Calculations on CdI2-type palladium ditelluride (+3% biaxial strain in the (10-10) plane) with MGGAC yield an electronic DOS in a window of about ±0.2 eV centered on the Fermi energy of 0.439 states/eV per atom and a Fermi-surface average of v$_F$ of 5.649 10⁵ m/s.
With PET-MAD-S 1.6 (machine-learned potential), we obtain for Li2HgSnS2Te2 (C2) (+1.8% shear strain between [010] and [001]) a total energy per atom referenced to zero strain of 0.525 meV/atom and a tangential stress of 0.342 GPa.
Calculations on Sc$_8$B$_2$N$_2$Se$_3$S (C2/m) with PET-OMAD-S (machine-learned potential) yield a lowest Γ-point phonon frequency excluding acoustic modes (imaginary reported as negative) of 131.0 cm⁻¹.
Calculations on IrSi (iridium monosilicide) (P2$_1$/c) with r2SCAN+D3(BJ) yield an electronic DOS in a window of about ±0.2 eV centered on the Fermi energy of 0.091 states/eV per atom.
Calculations on CrTa4VB6 (P2/m) with MACE-MPA-0 (machine-learned potential) (remark: without LO-TO splitting) yield a highest-frequency Γ mode without LO–TO splitting of 699 cm⁻¹.
Calculations on RbBrF$_6$ (rubidium hexafluorobromate) (R-3m) (on the lattice of CsBrF6) with GGA-PBEsol yield a C11 of 11.51 GPa, a C12 of 4.97 GPa, a C13 of 2.37 GPa, a C33 of 17.27 GPa and a C44 of -0.89 GPa.
With SevenNet-0 (machine-learned potential), we obtain for LaEuAg$_2$Cu$_2$Ge$_4$ (C222) (remark: without LO-TO splitting) a highest-frequency Γ mode without LO–TO splitting of 226 cm⁻¹.
With SCAN, we obtain for LiO$_2$Br (P4$_2$/ncm) (-2.4% biaxial strain in the (001) plane) a calculated minimum vertical band gap of 1.778 eV.
With r²SCAN, we obtain for Ta5VCr2 (I4/mmm) (+4.5% biaxial strain in the (110) plane, other dimensions held) a total energy per atom referenced to zero strain of 81.34 meV/atom and an average in-plane stress (tensile positive) of 16.80 GPa.
Calculations on stibnite-type bismuth sulfide with CAM-B3LYP yield a calculated minimum vertical band gap of 4.563 eV. Experiment gives Bi2S3 (Pnma) a smallest direct gap of 1.7 eV (electrodeposited film).
Calculations on Pt2Cu2Al (R-3m) with r²SCAN yield a length of lattice vector a of 2.728 Å, a lattice parameter c of 32.10 Å, a calculated density of 13.11 g/cm³ and an average nearest-neighbor distance of 2.591 Å.
With LDA, we obtain for Co$_3$AlCu$_3$ (Imm2) a net magnetization of 0.58 Bohr magnetons per atom.
With HSE, we obtain for LaAgTiO4 (P4/nmm) (at 9 GPa) a calculated bandgap of 3.29 eV.
With PET-OMat-S (machine-learned potential), we obtain for InHf$_3$Bi$_5$ (P6/mmm) an enthalpy of formation of 0.00 eV/atom.
Calculations on RuIrNi4Si6 (Pmm2) with SevenNet-l3i5 (machine-learned potential) yield a G$_{VRH}$ of 55.84 GPa, a Hill-averaged Young's modulus of 153.3 GPa, a Voigt-Reuss-Hill Poisson ratio ν$_{VRH}$ of 0.372, a polycrystalline longitudinal sound velocity of 5.914 km s⁻¹, a S-wave velocity of the polycrystalline material of 2.666 km s⁻¹ and a Debye temperature (elastic) of 388.1 K.
With r²SCAN, we obtain for PbHg$_2$Zn$_3$Se$_6$ (Pmm2) a photon energy at which the absorption coefficient reaches 10 μm⁻¹ of 1.976 eV, a R at 589 nm of 31.24 %, a n(589 nm) of 3.385, an extinction coefficient at 589 nm of 0.680, a n(193 nm) of 1.855 and an extinction coefficient at 193 nm of 1.747.
Calculations on Be$_2$HgZn$_2$Se$_5$ (R3m) (+0.75% uniaxial strain along [11-20]) with HSE yield a calculated minimum vertical band gap of 1.544 eV.
Calculations on Li$_8$Si (I4/mmm) with OFR2 yield a calculated bandgap of 0.00 eV.
Calculations on SiCN$_2$ (Pmn2$_1$) with RPA@r2SCAN yield an enthalpy of formation of 0.02 eV/atom.
Calculations on Sc$_2$CrAuC (Cmmm) (spins up-up-down) with mBEEF (remark: doubtful: it includes the strain energy of another functional's geometry) yield an E − E(FM start) of 17.77 meV per Cr atom.
Calculations on SbNi$_2$GaO$_6$ (R3) with SCAN+rVV10 yield an enthalpy of formation of -1.68 eV/atom.
Calculations on Mg2GeSiO6 (Cc) with r2SCAN+rVV10 yield a CBM effective mass of 0.44 m0.
With r²SCAN, we obtain for Ga$_3$AlBSb$_5$ (R3m) (+1% biaxial strain in the (0001) plane) an electronic DOS in a window of about ±0.2 eV centered on the Fermi energy of 0.037 states/eV per atom, a total energy per atom referenced to zero strain of 2.167 meV/atom and an average in-plane stress (tensile positive) of 1.256 GPa.
With SOGGA11, we obtain for MoNi$_3$ (Pmmn) (-2.4% biaxial strain in the (010) plane) an electronic DOS in a window of about ±0.2 eV centered on the Fermi energy of 0.988 states/eV per atom.